DFT results

mBEEF predicts that Ta3Mo2Co in P4/mmm has a heat of formation of -0.14 eV/atom.
r2SCAN+D3(BJ) predicts that GaSbSeTe2 in C2/m (remark: without LO-TO splitting) has a maximum zone-center phonon frequency (no LO-TO splitting) of 261 cm^-1.
TPSSh gives monoclinic TiCrNaS4 in Cm (at a pressure of 10 GPa) a magnetic moment per atom of 0.43 μB/atom.
LDA predicts that trigonal Zn3Ca3S5Se in P3m1 has an orientationally averaged effective hole mass (harmonic average) of 0.408 mₑ.
HSE06 predicts that monoclinic InAgCaSe3 in Cm has an average of the 4 shortest interatomic distances from the Ca site of 2.841 Å.
r2SCAN gives rhombohedral WTiC2 in R3m a ρ of 10.32 g cm⁻³, a mean nearest-neighbour (NN) spacing of 2.146 Å, a cell parameter a of 3.005 Å, a cell length c of 15.79 Å and an average of the 6 shortest interatomic distances from the W site of 2.183 Å.
PBEsol gives rhombohedral FeFrF6 in R-3m a C44 of 2.53 GPa, a Voigt-Reuss-Hill Poisson ratio ν_VRH of 0.328, a polycrystalline longitudinal elastic wave velocity vl of 2.095 km/s, a vt (polycrystal) of 1.060 km/s and a Debye characteristic temperature from elastic data of 134.8 K.
PBEsol gives tetragonal Ca4CsAs3 in P4/mmm an electron effective mass of 0.35 mₑ.
PBEsol predicts that monoclinic Cu2ThSr2S5 in C2/m has an electron effective mass of 0.50 mₑ.
LDA gives cubic VPd in Pm-3m a heat of formation of 0.09 eV/atom.
LDA predicts that orthorhombic ordered FeSn0.5Si0.5 in Immm has a volume per atom of 12.2 Å³ per atom.
PBEsol gives tetragonal UCu3O4 in I4/mmm a magnetic moment per atom of 0.13 μB/atom.
LDA (VWN) gives KInO2 in R3m a calculated VBM–CBM gap of 2.15 eV.
Measurements on ScYO3 (amorphous) find a static permittivity of 17 (film). PBEsol predicts that hexagonal ScYO3 in P6_3/mmc has a static εr of 22.3.
r2SCAN+SOC gives tetragonal SnZnCs2Te4 in I-42m an orientationally averaged effective hole mass (harmonic average) of 0.488 mₑ.
r2SCAN+D3(BJ) predicts that orthorhombic MgSeO4 in Cmcm has a volume per atom of 11.8 Å³ per atom.
r2SCAN gives LiSn2I5 in C2 (+1% uniaxial strain along [100]) a lowest Γ-point phonon frequency excluding acoustic modes (imaginary reported as negative) of 23.33 cm^-1, an average high-frequency dielectric constant of 6.796 and a directionally averaged long-wavelength refractive index of 2.607.
HSE06 gives tetragonal SnCaBa in P4/nmm a calculated minimum direct band gap of 0.717 eV.
PET-OMat-S (machine-learned potential) gives rhombohedral Ga7NP3Bi3 in R3m (remark: without LO-TO splitting) a maximum zone-center phonon frequency (no LO-TO splitting) of 543 cm^-1.
rev-vdW-DF2 gives tetragonal MgAuCaSi2 in I-4m2 a heat of formation of -0.49 eV/atom.
LDA predicts that AgAuS2 in C2/m (+2% uniaxial strain along [100]) (remark: without LO-TO splitting) has a maximum zone-center phonon frequency (no LO-TO splitting) of 321 cm^-1.
N12 predicts that tetragonal InSc2ZnN in P4/mmm has a heat of formation of -0.67 eV/atom.
PET-OMat-S (machine-learned potential) gives orthorhombic VTi2Si6 in C222 a B0 of 151 GPa.
OFR2 predicts that tetragonal CaNaRbH4 in I4mm has a volume per atom of 18.2 Å³ per atom.
DD-r2SCANH+SOC predicts that BaYCuSe3 in Cmcm (-3% biaxial strain in the (001) plane, other dimensions held) has a calculated minimum direct band gap of 2.217 eV.
PET-OMat-S (machine-learned potential) gives HgZn3SeS3 in Pmm2 a volume per atom of 22.6 Å³ per atom.
DD-RSH-CAM gives rhombohedral NiBaF6 in R-3 a calculated VBM–CBM gap of 7.78 eV.
PET-MAD-S 1.6 (machine-learned potential) predicts that orthorhombic PdNb2 in Fmmm (-0.5% (100) biaxial strain) has a lowest Γ-point phonon frequency excluding acoustic modes (imaginary reported as negative) of 82.63 cm^-1.
optPBE-vdW predicts that orthorhombic ZnAgAuHf in Imm2 has a density of states N(E) averaged over approximately EF ± 0.4 eV of 0.413 states/eV per atom.
r2SCAN gives cubic BAs in F-43m (+3% axial strain along [001] at fixed cross-section) a lowest Γ-point phonon frequency excluding acoustic modes (imaginary reported as negative) of 673.0 cm^-1.
r2SCAN gives CoPd2In2 in P3m1 (remark: doubtful) a G_VRH of 16.57 GPa, a Hill-averaged Young's modulus of 47.30 GPa, a C11 of 139.1 GPa, a C12 of 112.8 GPa, a C13 of 71.05 GPa and a C33 of 180.1 GPa.
HSE06 predicts that orthorhombic Cd3Zn2SSe4 in Imm2 (+1.5% (001) biaxial strain) has a largest Zn–ligand distance in the first coordination shell of 2.515 Å and a strain component in the direction normal to (001) of -1.982 %.